Simulation summary

## Mg2Zr2Hg [I4/mmm]
OFR2 results
density of states within about 0.2 eV of the Fermi energy: 0.895 states/eV per atom

## ordered VSi0.25Ge0.75 [R3]
PET-OMAD-S (machine-learned potential) results
formation energy: -0.39 eV per atom